DFT results

1. Fe5Cr(PO4)6 [R3]: r²SCAN+U bulk/shear modulus ratio 2.57, P-wave velocity V$_P$ 8.24 km s⁻¹, transverse elastic wave velocity v$_t$ 4.17 km s⁻¹, average sound velocity 4.67 km s⁻¹, θ$_{Debye}$ 611 K, theoretical minimum κ$_L$ 1.8 W/(m K)
2. FeRhF$_6$ [No. 148]: r²SCAN+U bulk/shear modulus ratio 1.15, P-wave velocity V$_P$ 4.47 km s⁻¹, transverse elastic wave velocity v$_t$ 2.83 km s⁻¹, average sound velocity 3.11 km s⁻¹, θ$_{Debye}$ 404 K, theoretical minimum κ$_L$ 1.1 W/(m K)
3. ordered SrIn$_{0.8}$Ga$_{0.2}$ [No. 123]: r2SCAN meta-GGA (remark: metallic, and in good metals electrons carry most of the heat) bulk/shear modulus ratio 1.56, P-wave velocity V$_P$ 3.43 km s⁻¹, transverse elastic wave velocity v$_t$ 2.02 km s⁻¹, average sound velocity 2.23 km s⁻¹, θ$_{Debye}$ 208 K, theoretical minimum κ$_L$ 0.41 W/(m K)
4. ScMgZrAg [No. 99]: r2SCAN meta-GGA (remark: metallic, and in good metals electrons carry most of the heat) bulk/shear modulus ratio 2.08, P-wave velocity V$_P$ 4.68 km s⁻¹, transverse elastic wave velocity v$_t$ 2.54 km s⁻¹, average sound velocity 2.83 km s⁻¹, θ$_{Debye}$ 305 K, theoretical minimum κ$_L$ 0.71 W/(m K)
5. LiGaSi$_2$O$_6$ [No. 15]: r2SCAN meta-GGA bulk/shear modulus ratio 1.86, P-wave velocity V$_P$ 7.73 km s⁻¹, transverse elastic wave velocity v$_t$ 4.33 km s⁻¹, average sound velocity 4.82 km s⁻¹, θ$_{Debye}$ 662 K, theoretical minimum κ$_L$ 1.9 W/(m K)
6. β-CaCr$_2$O$_4$: r²SCAN+U bulk/shear modulus ratio 1.69, P-wave velocity V$_P$ 8.49 km s⁻¹, transverse elastic wave velocity v$_t$ 4.88 km s⁻¹, average sound velocity 5.42 km s⁻¹, θ$_{Debye}$ 743 K, theoretical minimum κ$_L$ 2.2 W/(m K)
7. CuIn$_2$F$_8$ [No. 12]: r2SCAN meta-GGA bulk/shear modulus ratio 2.51, P-wave velocity V$_P$ 4.63 km s⁻¹, transverse elastic wave velocity v$_t$ 2.36 km s⁻¹, average sound velocity 2.65 km s⁻¹, θ$_{Debye}$ 339 K, theoretical minimum κ$_L$ 0.96 W/(m K)
8. PtAgAu$_4$ [No. 65]: r2SCAN meta-GGA (remark: metallic, and in good metals electrons carry most of the heat) bulk/shear modulus ratio 5.55, P-wave velocity V$_P$ 3.34 km s⁻¹, transverse elastic wave velocity v$_t$ 1.27 km s⁻¹, average sound velocity 1.45 km s⁻¹, θ$_{Debye}$ 167 K, theoretical minimum κ$_L$ 0.49 W/(m K)
9. YGeS [No. 139]: r2SCAN meta-GGA (remark: metallic, and in good metals electrons carry most of the heat) bulk/shear modulus ratio 1.53, P-wave velocity V$_P$ 5.62 km s⁻¹, transverse elastic wave velocity v$_t$ 3.32 km s⁻¹, average sound velocity 3.67 km s⁻¹, θ$_{Debye}$ 397 K, theoretical minimum κ$_L$ 0.90 W/(m K)
10. Ba$_4$Ge$_5$Si$_2$ [No. 10]: r2SCAN meta-GGA (remark: metallic, and in good metals electrons carry most of the heat) bulk/shear modulus ratio 1.47, P-wave velocity V$_P$ 4.03 km s⁻¹, transverse elastic wave velocity v$_t$ 2.41 km s⁻¹, average sound velocity 2.67 km s⁻¹, θ$_{Debye}$ 261 K, theoretical minimum κ$_L$ 0.53 W/(m K)
11. Rh$_2$CoGa [No. 123]: r2SCAN meta-GGA (remark: metallic, and in good metals electrons carry most of the heat) bulk/shear modulus ratio 2.51, P-wave velocity V$_P$ 5.62 km s⁻¹, transverse elastic wave velocity v$_t$ 2.87 km s⁻¹, average sound velocity 3.21 km s⁻¹, θ$_{Debye}$ 404 K, theoretical minimum κ$_L$ 1.1 W/(m K)
12. MnPt$_4$Zn$_3$ [No. 139]: r2SCAN meta-GGA (remark: metallic, and in good metals electrons carry most of the heat) bulk/shear modulus ratio 2.64, P-wave velocity V$_P$ 4.37 km s⁻¹, transverse elastic wave velocity v$_t$ 2.19 km s⁻¹, average sound velocity 2.46 km s⁻¹, θ$_{Debye}$ 301 K, theoretical minimum κ$_L$ 0.83 W/(m K)
13. MgPd$_6$Au [No. 123]: r2SCAN meta-GGA (remark: metallic, and in good metals electrons carry most of the heat) bulk/shear modulus ratio 3.49, P-wave velocity V$_P$ 4.38 km s⁻¹, transverse elastic wave velocity v$_t$ 1.99 km s⁻¹, average sound velocity 2.25 km s⁻¹, θ$_{Debye}$ 269 K, theoretical minimum κ$_L$ 0.75 W/(m K)
14. Zr$_4$GaSn [No. 124]: r2SCAN meta-GGA (remark: metallic, and in good metals electrons carry most of the heat) bulk/shear modulus ratio 1.62, P-wave velocity V$_P$ 5.32 km s⁻¹, transverse elastic wave velocity v$_t$ 3.10 km s⁻¹, average sound velocity 3.44 km s⁻¹, θ$_{Debye}$ 367 K, theoretical minimum κ$_L$ 0.83 W/(m K)
15. KBe$_2$B$_3$O$_7$ [No. 15]: r2SCAN meta-GGA bulk/shear modulus ratio 1.46, P-wave velocity V$_P$ 6.87 km s⁻¹, transverse elastic wave velocity v$_t$ 4.11 km s⁻¹, average sound velocity 4.55 km s⁻¹, θ$_{Debye}$ 616 K, theoretical minimum κ$_L$ 1.7 W/(m K)
16. Co5RhS8 [F-43m]: r2SCAN meta-GGA bulk/shear modulus ratio 1.96, P-wave velocity V$_P$ 6.10 km s⁻¹, transverse elastic wave velocity v$_t$ 3.36 km s⁻¹, average sound velocity 3.75 km s⁻¹, θ$_{Debye}$ 451 K, theoretical minimum κ$_L$ 1.2 W/(m K)
17. ZnP4 [P21/c]: r2SCAN meta-GGA bulk/shear modulus ratio 1.64, P-wave velocity V$_P$ 5.95 km s⁻¹, transverse elastic wave velocity v$_t$ 3.45 km s⁻¹, average sound velocity 3.83 km s⁻¹, θ$_{Debye}$ 432 K, theoretical minimum κ$_L$ 1.0 W/(m K)
18. La$_2$ScIn$_3$ [No. 123]: r2SCAN meta-GGA (remark: metallic, and in good metals electrons carry most of the heat) bulk/shear modulus ratio 2.13, P-wave velocity V$_P$ 3.72 km s⁻¹, transverse elastic wave velocity v$_t$ 2.00 km s⁻¹, average sound velocity 2.23 km s⁻¹, θ$_{Debye}$ 219 K, theoretical minimum κ$_L$ 0.47 W/(m K)
19. TbPtAl [Pnma]: r2SCAN meta-GGA (remark: metallic, and in good metals electrons carry most of the heat) bulk/shear modulus ratio 3.14, P-wave velocity V$_P$ 4.02 km s⁻¹, transverse elastic wave velocity v$_t$ 1.90 km s⁻¹, average sound velocity 2.14 km s⁻¹, θ$_{Debye}$ 236 K, theoretical minimum κ$_L$ 0.60 W/(m K)
20. Mn$_5$Co$_3$ [No. 65]: r2SCAN meta-GGA (remark: metallic, and in good metals electrons carry most of the heat) bulk/shear modulus ratio 1.46, P-wave velocity V$_P$ 6.02 km s⁻¹, transverse elastic wave velocity v$_t$ 3.60 km s⁻¹, average sound velocity 3.99 km s⁻¹, θ$_{Debye}$ 515 K, theoretical minimum κ$_L$ 1.4 W/(m K)
21. Ni3Cu2Ga2 [C2/m]: r2SCAN meta-GGA (remark: metallic, and in good metals electrons carry most of the heat) bulk/shear modulus ratio 3.27, P-wave velocity V$_P$ 5.12 km s⁻¹, transverse elastic wave velocity v$_t$ 2.38 km s⁻¹, average sound velocity 2.69 km s⁻¹, θ$_{Debye}$ 352 K, theoretical minimum κ$_L$ 1.1 W/(m K)
22. Sr$_4$RhPd [No. 15]: r2SCAN meta-GGA (remark: metallic, and in good metals electrons carry most of the heat) bulk/shear modulus ratio 2.43, P-wave velocity V$_P$ 3.03 km s⁻¹, transverse elastic wave velocity v$_t$ 1.56 km s⁻¹, average sound velocity 1.75 km s⁻¹, θ$_{Debye}$ 162 K, theoretical minimum κ$_L$ 0.33 W/(m K)
23. Sr$_4$Ga$_3$ [No. 147]: r2SCAN meta-GGA (remark: metallic, and in good metals electrons carry most of the heat) bulk/shear modulus ratio 2.08, P-wave velocity V$_P$ 3.26 km s⁻¹, transverse elastic wave velocity v$_t$ 1.76 km s⁻¹, average sound velocity 1.97 km s⁻¹, θ$_{Debye}$ 181 K, theoretical minimum κ$_L$ 0.36 W/(m K)
24. Co$_2$Pd$_2$O$_7$ [No. 227]: r²SCAN+U (remark: metallic, and in good metals electrons carry most of the heat) bulk/shear modulus ratio 2.21, P-wave velocity V$_P$ 6.61 km s⁻¹, transverse elastic wave velocity v$_t$ 3.51 km s⁻¹, average sound velocity 3.92 km s⁻¹, θ$_{Debye}$ 540 K, theoretical minimum κ$_L$ 1.6 W/(m K)
25. Cs$_3$AuSe$_2$ [No. 167]: r²SCAN+rVV10 bulk/shear modulus ratio 3.88, P-wave velocity V$_P$ 2.17 km s⁻¹, transverse elastic wave velocity v$_t$ 0.95 km s⁻¹, average sound velocity 1.07 km s⁻¹, θ$_{Debye}$ 91 K, theoretical minimum κ$_L$ 0.18 W/(m K)
26. NiPt$_5$ [No. 12]: r2SCAN meta-GGA (remark: metallic, and in good metals electrons carry most of the heat) bulk/shear modulus ratio 3.20, P-wave velocity V$_P$ 4.25 km s⁻¹, transverse elastic wave velocity v$_t$ 2.00 km s⁻¹, average sound velocity 2.25 km s⁻¹, θ$_{Debye}$ 273 K, theoretical minimum κ$_L$ 0.76 W/(m K)
27. Sc2Ni9Sn [P4/mmm]: r2SCAN meta-GGA (remark: metallic, and in good metals electrons carry most of the heat) bulk/shear modulus ratio 2.10, P-wave velocity V$_P$ 5.82 km s⁻¹, transverse elastic wave velocity v$_t$ 3.14 km s⁻¹, average sound velocity 3.51 km s⁻¹, θ$_{Debye}$ 450 K, theoretical minimum κ$_L$ 1.3 W/(m K)
28. La$_5$PdGa$_4$ [No. 123]: r2SCAN meta-GGA (remark: metallic, and in good metals electrons carry most of the heat) bulk/shear modulus ratio 2.58, P-wave velocity V$_P$ 3.61 km s⁻¹, transverse elastic wave velocity v$_t$ 1.83 km s⁻¹, average sound velocity 2.05 km s⁻¹, θ$_{Debye}$ 205 K, theoretical minimum κ$_L$ 0.46 W/(m K)
29. Cs$_3$Y$_2$Br$_9$ [No. 167]: r²SCAN+rVV10 bulk/shear modulus ratio 2.06, P-wave velocity V$_P$ 2.50 km s⁻¹, transverse elastic wave velocity v$_t$ 1.36 km s⁻¹, average sound velocity 1.51 km s⁻¹, θ$_{Debye}$ 136 K, theoretical minimum κ$_L$ 0.27 W/(m K)
30. La2(SeO3)3 [Pnma]: r2SCAN meta-GGA bulk/shear modulus ratio 2.33, P-wave velocity V$_P$ 4.37 km s⁻¹, transverse elastic wave velocity v$_t$ 2.29 km s⁻¹, average sound velocity 2.56 km s⁻¹, θ$_{Debye}$ 306 K, theoretical minimum κ$_L$ 0.80 W/(m K)
31. Sc$_2$ZrO [No. 65]: r2SCAN meta-GGA (remark: metallic, and in good metals electrons carry most of the heat) bulk/shear modulus ratio 1.58, P-wave velocity V$_P$ 6.09 km s⁻¹, transverse elastic wave velocity v$_t$ 3.57 km s⁻¹, average sound velocity 3.96 km s⁻¹, θ$_{Debye}$ 451 K, theoretical minimum κ$_L$ 1.1 W/(m K)
32. GeSbSe [No. 52]: r²SCAN+rVV10 bulk/shear modulus ratio 2.02, P-wave velocity V$_P$ 2.81 km s⁻¹, transverse elastic wave velocity v$_t$ 1.53 km s⁻¹, average sound velocity 1.71 km s⁻¹, θ$_{Debye}$ 164 K, theoretical minimum κ$_L$ 0.34 W/(m K)